Au7Cu3Pd (space group No. 156) | r2SCAN | Fermi-level DOS including spin-orbit effects 0.32 per eV per atom
Pt2RhFe (space group No. 139) | r2SCAN | Fermi-level DOS including spin-orbit effects 0.62 per eV per atom | binding energy per atom relative to free atoms (SOC included) 5.27 eV atom⁻¹
Sr2Ag3Au (space group Cm) | r2SCAN | Fermi-level DOS including spin-orbit effects 0.33 per eV per atom
AlFeTa6 (space group No. 200) | r2SCAN | Fermi-level DOS including spin-orbit effects 0.74 per eV per atom | binding energy per atom relative to free atoms (SOC included) 6.74 eV atom⁻¹
InAuTi4 (space group No. 65) | r2SCAN | Fermi-level DOS including spin-orbit effects 0.62 per eV per atom
GaBa6I5 (space group No. 12) | r2SCAN+rVV10 | Fermi-level DOS including spin-orbit effects 0.42 per eV per atom
IrY3S2 (space group No. 139) | r2SCAN | Fermi-level DOS including spin-orbit effects 0.63 per eV per atom | binding energy per atom relative to free atoms (SOC included) 5.82 eV atom⁻¹
SnPdLa (space group No. 62) | r2SCAN | Fermi-level DOS including spin-orbit effects 0.79 per eV per atom
NbHfCS (space group No. 187) | r2SCAN | Fermi-level DOS including spin-orbit effects 0.33 per eV per atom | binding energy per atom relative to free atoms (SOC included) 6.95 eV atom⁻¹
Ir5Ge7 (space group I4mm) | r2SCAN | Fermi-level DOS including spin-orbit effects 0.44 per eV per atom
AlTaTiC (space group No. 164) | r2SCAN | Fermi-level DOS including spin-orbit effects 0.23 per eV per atom | binding energy per atom relative to free atoms (SOC included) 6.55 eV atom⁻¹
Pt2BaSi2 (space group No. 70) | r2SCAN | Fermi-level DOS including spin-orbit effects 0.49 per eV per atom